Computed values

Crystal & Symmetry & System & Method & Remark & Result \\
\hline
AlGa$_2$Sb$_3$(10$\bar{1}$0) surface & P6$_3$mc & 11.2 Å film & PBEsol & - & calculated direct band gap 0.439 eV \\
RbTlI2 & R3m & (11-20) surface, 9.8 Å film & TASK & - & calculated direct band gap 4.939 eV \\
Zn$_3$BeSeTe$_3$(010) surface & Cm & 6.2 Å film & HISS & - & calculated direct band gap 3.226 eV \\
PdCs$_2$Sb$_2$ & Cmcm & - & LAK & - & calculated direct band gap 1.245 eV \\
MgRb$_2$HF$_3$(100) surface & Immm & 8.1 Å film & PBEsol & - & calculated direct band gap 3.768 eV \\
Zn$_2$Hg$_2$STe$_3$(010) surface & Cm & 8.7 Å film & HSE12 & - & calculated direct band gap 2.189 eV \\
InSiTe$_3$ & P$\bar{3}$1m & - & HSE12s & - & calculated direct band gap 1.304 eV \\
MgI$_2$ & P3m1 & 2D sheet, 2 layers & HSE06+D3 & - & calculated direct band gap 4.951 eV; hole eff. mass (directional harmonic avg.) 0.665 m₀ \\
ordered Cd$_{0.5}$Hg$_{0.5}$Te & - & (001) slab, about 12 Å thick (on the ordered crystal's own axes) & TASK & - & calculated direct band gap 1.549 eV \\
ordered Si$_{0.5}$Sn$_{0.5}$(001) surface & Fmmm & 21.9 Å film, hydrogen-capped & HSE06 & doubtful & calculated direct band gap 0.229 eV \\
AgScTe$_2$ & P$\bar{4}$2$_1$m & - & r2SCAN & - & calculated direct band gap 0.618 eV \\
Mg3WN3 & Cmcm & - & HSE06 & doubtful & calculated direct band gap 1.097 eV \\